Calculated properties

With DFT-r2SCAN, we obtain for a (001)-oriented TiSiGe surface [P2/c, no. 13] (6.0 Å film) a surface energy of 1.69 J/m².
Calculations on a (100)-oriented t-hafnium oxide surface (8.9 Å film) with SevenNet-0 (machine-learned potential) yield a surface energy of 1.36 J/m².
Calculations on a (010)-oriented WNbO4 surface [Cmmm, no. 65] (10.7 Å film) with PET-OMAD-S (machine-learned potential) yield a surface energy of 1.37 J/m².
Calculations on the (11-20) surface of AgAl [P-6m2] (8.9 Å film) with PBE+D3(BJ) (remark: doubtful: it includes the strain energy of another functional's geometry) yield a surface energy of 1.34 J/m².
Calculations on a (010)-oriented GeSn2N4 surface [P21/m, no. 11] (8.3 Å film) with SevenNet-l3i5 (machine-learned potential) yield a surface energy of 1.44 J/m².
With r2SCAN+D3(BJ), we obtain for a (10-10)-oriented CuAl surface [R-3m, no. 166] (6.4 Å film) (remark: doubtful: it includes the strain energy of another functional's geometry) a surface energy of 1.43 J/m².
Calculations on a (100)-oriented SnHfO4 surface [Cmmm, no. 65] (10.2 Å film) with DFT-r2SCAN yield a surface energy of 1.26 J/m².
With DFT-PBEsol, we obtain for the (11-20) surface of InAlO3 [R3m] (8.1 Å film) a surface energy of 1.39 J/m².
Calculations on the (110) surface of Mn2NiAu [P4/mmm] (8.3 Å film) with DFT-PBE yield a surface energy of 1.30 J/m².
Calculations on the (100) surface of tetragonal CsO2 [I4/mmm] (6.7 Å film) with SevenNet-0 (machine-learned potential) yield a surface energy of 0.16 J/m².
With DFT-PBE, we obtain for the (001) surface of rock-salt ScN [Fm-3m] (6.7 Å film) (remark: doubtful: it includes the strain energy of another functional's geometry) a surface energy of 1.15 J/m².
With DFT-PBEsol, we obtain for the (100) surface of IrPtO4 [P-421m] (4.6 Å film) (remark: doubtful: it includes the strain energy of another functional's geometry) a surface energy of 1.71 J/m².
With DFT (LDA), we obtain for a (100)-oriented D022 titanium trialuminide surface (5.7 Å film) a surface energy of 2.05 J/m².
Calculations on a (10-10)-oriented GaInAl2O6 surface [P-3m1, no. 164] (8.2 Å film) with revPBE (remark: doubtful: it includes the strain energy of another functional's geometry) yield a surface energy of 0.87 J/m².
Calculations on the (0001) surface of Cu2HfP2 [P-3m1] (12.1 Å film) with SevenNet-l3i5 (machine-learned potential) yield a surface energy of 0.63 J/m².
Calculations on a (100)-oriented AlMo2Li3O6 surface [C2/m, no. 12] (13.5 Å film) with DFT (LDA) yield a surface energy of 2.65 J/m².
Calculations on a (11-20)-oriented ZnMg3S4 surface [R-3m, no. 166] (5.5 Å film) with DFT-PBEsol yield a surface energy of 1.07 J/m².
Calculations on the (10-10) surface of SnPb2Si3Ge6 [P31m] (6.2 Å film) with DFT-r2SCAN yield a surface energy of 0.61 J/m².
With r2SCAN+D4, we obtain for a (10-10)-oriented Zn3Cd2MgO6 surface [P31m, no. 157] (5.1 Å film) (remark: doubtful: it includes the strain energy of another functional's geometry) a surface energy of 1.15 J/m².
With PET-OMat-S (machine-learned potential), we obtain for a (110)-oriented zinc blende gallium antimonide surface (11.0 Å film) a surface energy of 0.44 J/m².
Calculations on a (010)-oriented In2Ir surface [Fddd, no. 70] (7.5 Å film) with DFT-PBE yield a surface energy of 0.94 J/m².
Calculations on a (100)-oriented Pd2GeSi surface [Pmn21, no. 31] (6.9 Å film) with rev-vdW-DF2 (remark: doubtful: it includes the strain energy of another functional's geometry) yield a surface energy of 1.42 J/m².
Calculations on a (0001)-oriented In3Ni2 surface [P-3m1, no. 164] (21.5 Å film) with DFT-PBEsol (remark: doubtful: it includes the strain energy of another functional's geometry) yield a surface energy of 1.21 J/m².
With DFT-PBEsol, we obtain for the (11-20) surface of Si2CGe [R3m] (3.5 Å film) a surface energy of 0.91 J/m².
Calculations on a (0001)-oriented hexagonal sodium bismuthide surface [P63/mmc, no. 194] (9.6 Å film) with PET-OMAD-S (machine-learned potential) yield a surface energy of 0.25 J/m².
With DFT-PBEsol, we obtain for a (10-10)-oriented wurtzite cadmium telluride surface [P63mc, no. 186] (4.0 Å film) a surface energy of 0.22 J/m².
With MEAM (force field), we obtain for a (11-20)-oriented NiCoMn surface [P3m1, no. 156] (3.6 Å film) a surface energy of 1.83 J/m².
With DFT-PBE, we obtain for the (10-10) facet of sudburyite (palladium antimonide) (10.6 Å film) a surface energy of 0.71 J/m².
With PET-OMAD-S (machine-learned potential), we obtain for the (100) surface of TaWMo [Fmm2] (6.4 Å film) a surface energy of 3.66 J/m².
Calculations on a (10-10)-oriented potassium hexafluorotitanate surface [P-3m1, no. 164] (19.8 Å film) with SevenNet-0 (machine-learned potential) yield a surface energy of 0.20 J/m².
With MACE-MPA-0 (machine-learned potential), we obtain for a (100)-oriented Al4InP3As2 surface [Imm2, no. 44] (8.0 Å film) a surface energy of 0.67 J/m².
With PET-OMat-S (machine-learned potential), we obtain for a (11-20)-oriented w-indium nitride surface (3.5 Å film) a surface energy of 1.06 J/m².